Computed values

Compound & Space group & Method & Isotropic aggregate V$_{S}$ [km/s] & Debye characteristic temperature from elastic data [K] \\
\hline
EuLu3Hg2Cd2 & P-4m2 & MACE-MPA-0 (machine-learned potential) & 1.586 & 178.7 \\
luzonite-type In$_{0.25}$Ga$_{0.75}$P & - & LDA & 3.308 & 397.0 \\
Sc$_{4}$Au$_{4}$Sn$_{3}$Ge & P$\bar{4}$3m, cubic & PET-OMat-S (machine-learned potential) & 2.167 & 255.5 \\
Cs$_{3}$Mg$_{3}$Br$_{5}$Cl$_{4}$ & P$\bar{1}$, triclinic & SevenNet-0 (machine-learned potential) & 1.509 & 158.8 \\
Na$_{3}$Y$_{3}$Se$_{5}$S & Cm, monoclinic & SevenNet-0 (machine-learned potential) & 2.211 & 248.5 \\
Cd$_{3}$Hg$_{3}$SeS$_{2}$Te$_{3}$ & Cm, monoclinic & Stillinger-Weber (force field) & 1.730 & 186.3 \\
LuScTaNbO$_{8}$ & P2, monoclinic & PBE & 2.912 & 420.9 \\
Zr$_{2}$TaTiSi$_{8}$ & C222, orthorhombic & PET-OMat-S (machine-learned potential) & 4.222 & 556.0 \\